Simulation summary

We ran DFT-HSE06 on C on N's site next to O on N's site in BN in F-43m (charge +1, spin 1/2, about C1 symmetry, nucleus: N with 4 B at 1.56 to 1.59 Å, 2.51 Å from the atom with the most spin) and found that its ¹⁴N A-tensor eigenvalue of smallest magnitude is 2.36 MHz, its ¹⁴N A-tensor eigenvalue of intermediate magnitude is 2.43 MHz, its ¹⁴N hyperfine A-tensor eigenvalue with the largest absolute value is 11.8 MHz and its core spin-polarisation contribution to the ¹⁴N Fermi contact term is -3.02 MHz. When Ca on Ru's site in RuSi in Pm-3m is calculated with optB86b-vdW on r2SCAN geometries (remark: not checked against measurements; may not be converged with the cell's size), the dissolution energy of Ca with elemental bulk Ca and Ru as reference states is 3.64 eV. We ran LAK on r2SCAN geometries on a Ga atom (neighbours O at 1.81, 1.81, 1.91 and 2.00 Å; nearest metal In at 2.85 Å; 2.14 Å from the defect) at an O vacancy (charge +2; the missing O was bonded to 2 In and 1 Ga; nearest metals Ga at 2.1 Å, In at 2.4 Å, In at 2.4 Å, Zn at 2.9 Å and In at 3.5 Å) in a-In–Ga–Zn–O with cation ratio In:Ga:Zn = 10:1:1 (remark: such values missed their lab check; a learned potential made the glass; the sign means little, as η is near 1) and found that its ⁷¹Ga quadrupolar coupling constant C_Q is 39.3 MHz and its quadrupolar asymmetry parameter η_Q is 0.97. When an In atom (bonded to 6 O; 2.94 Å from the defect) at interstitial H (charge -1; as H on metal; nearest metals In at 1.8 Å, Zn at 1.9 Å, In at 2.8 Å, Zn at 2.9 Å and In at 2.9 Å) in amorphous In-Zn-O with In:Zn = 5:1 is calculated with DFT-r2SCAN (remark: such values missed their lab check, which had only other elements; a learned potential made the glass; usually not the lowest form at this charge), the ¹¹⁵In NMR quadrupolar coupling parameter C_Q is 201 MHz and the quadrupolar asymmetry parameter η_Q is 0.42. When an In atom (bonded to 6 O; 2.74 Å from the defect) at interstitial H (charge +1; as a hydroxyl; nearest metals Zn at 2.4 Å, Zn at 2.6 Å, In at 2.7 Å, In at 2.9 Å and In at 2.9 Å) in amorphous In-Zn-O with In:Zn = 2:1 is calculated with HSE06 on r2SCAN geometries (remark: such values missed their lab check, which had only other elements; a learned potential made the glass), the ¹¹⁵In NMR quadrupolar coupling parameter C_Q is 173 MHz. We ran B3LYP-D4/C-PCM on the fourth intermediate in the aqueous cleavage of the Si-N bond of Si(OSiH3)2(NH2)-NHSiH3 (a cluster model of silicon oxynitride) by water (helped by NH3) (3 further explicit waters, etchant at 1 mol/L, associative path; at this point: adduct) and found that its Si–N_LG distance (LG: leaving group) is 1.995 Å. When zirconium at the aluminum position adjacent to nitrogen at the oxygen position (ZrAl–NO) in alpha-aluminum oxide (charge +1, spin 1/2, about C1 symmetry, nucleus: N with 3 Al at 1.91 to 2.05 Å and 1 Zr at 2.18 Å, part of the defect and with the most spin) is calculated with DD-PBE0 on HSE06 geometries, the ¹⁴N isotropic hyperfine coupling constant is 23.1 MHz, the axial part b of the ¹⁴N hyperfine interaction (A∥ = a_iso + 2b) is 38.3 MHz, the C_Q(¹⁴N) is 6.07 MHz and the net spin within the atom's Voronoi cell is 0.833 electrons. We ran rev-vdW-DF2 on the reaction Al(C2H5)Br2* → AlBr2* + C2H5* on Al-terminated D023-ZrAl3(110) (remark: this method puts whole depositions too far uphill) and found that its reaction energy at infinite separation of the adsorbed species is 0.23 eV. We ran r2SCAN on r2SCAN+rVV10 geometries on the reaction Si-O + HF → Si-F + H-O of one molecule with one Si-O bond in non-crystalline CaMgSi2O6 (at one 1.62 Å bond of the attacked SiO4 unit, selected for low transition-state energy, the leaving O bound to 1 Si and 2 Mg at 110° and 120° from the bond) (remark: barely checked against measurements; a learned potential made the glass; other bonds change too; probably about 0.2 eV too low, to judge by coupled cluster on molecules; the search is unsure in glasses with a metal; the highest of 2 saddles; includes the molecule's move from another atom, where it may react more easily; the attacked bond doesn't fully break) and found that its activation energy relative to the molecule's lowest-energy state next to the bond is 0.10 eV. When the gas-phase ion-pair formation e⁻ + Cu(nacnac)(C2H4) → Cu(C2H4)⁻ (as loosely held pieces) + nacnac⁺ (rearranged) + e⁻ (nacnac: N,N'-dimethyl-2,4-pentanediiminato) is calculated with ωB97M-V//ωB97X-D3(BJ) (remark: not checked against measurements), the thermochemical reaction threshold ΔE(0 K) is 7.99 eV. When nitrogen at the oxygen position adjacent to lanthanum at the zirconium position (NO–LaZr) in HZO in Pc, #7 (+2 charge state, polar o-phase, Hf and Zr ordered on alternate (001) planes, O site with O–Hf = 2.04–2.13 Å (×2) and O–Zr = 2.17 Å (×1)) is calculated with DFT-r2SCAN, the net Bader charge of one oxygen atom located 2.2 Å from the centre of the defect is -0.89 e, the net Bader charge of one oxygen atom located 2.4 Å from the centre of the defect is -1.33 e, the partial charge q from Bader analysis of one Hf atom 2.5 Å away from the defect center, the lower in signed value of 2 types there is 2.53 e, the partial charge q from Bader analysis of one Hf atom 2.5 Å away from the defect center, the higher in signed value of 2 types there is 2.61 e, the net Bader charge of one oxygen atom located 2.5 Å from the centre of the defect is -1.35 e and the net Bader charge of one oxygen atom located 2.7 Å from the centre of the defect is -1.30 e. When gaseous TiF4(NCMe) (name: (acetonitrile)tetrafluorotitanium) is calculated with PBE0-D3(BJ)//ωB97X-D3(BJ) (remark: not checked against measurements; the ion may have a lower form), the AEA to a weakly bound anionic complex of fragments is 1.59 eV. We ran DFT-r2SCAN on Co on Al's site in Al7BN8 in Cm (an ordered alloy, on the 4b site with 4 N neighbours at a mean 1.90 Å) and found that its Co–N nearest-neighbour bond length for charge +3 is 1.82 Å, its distance of the Co atom from the lattice site, charge +3 is 0.17 Å, its Co–N nearest-neighbour bond length for charge +2 is 1.71 Å, its distance of the Co atom from the lattice site, charge +2 is 0.16 Å, its Co–N nearest-neighbour bond length for charge 0 is 1.92 Å and its distance of the Co atom from the lattice site, charge 0 is 0.03 Å. We ran RPBE//r2SCAN+rVV10 on the reaction La(acnac)2* + Cl* → La vacancy + LaCl(acnac)2(g) (acnac = 4-iminopent-2-en-2-olate) at a top La atom (originally bonded to 8 Cl) on LaCl3(10-10) (1.96 nm² cell) (remark: not checked against measurements) and found that its energy change on desorption of the etch product is 0.98 eV. We ran rev-vdW-DF2//r2SCAN+rVV10 on the etch step *Ga + *NH2 + HCl(g) → *Ga-Cl + NH3(g) (HCl turning NH2 into NH3) on GaN(0001), with NH2 on three in four of the top Ga atoms and NH3 on the rest (1.05 nm² cell) (remark: not checked against measurements; a higher saddle may lie on the way; the polar slab has an unscreened field; the saddle covers only a later part of the step; the saddle covers only part of the step; the saddle may be that of another motion) and found that its reverse barrier from the adsorbed products is 1.02 eV. When a single Co adatom at an A step (with a square microfacet) of Os(0001) is calculated with transition-state theory on RPBE with r2SCAN+rVV10's prefactor (remark: the same calculation in r2SCAN+rVV10 missed its lab check on barriers), the per-path rate constant for interlayer hopping down the step at 25 °C is 15000 s⁻¹, the per-path rate constant for interlayer hopping down the step at 100 °C is 720000 s⁻¹, the per-path rate constant for interlayer hopping down the step at 250 °C is 5.7e+07 s⁻¹ and the per-path rate constant for interlayer hopping down the step at 400 °C is 6.5e+08 s⁻¹.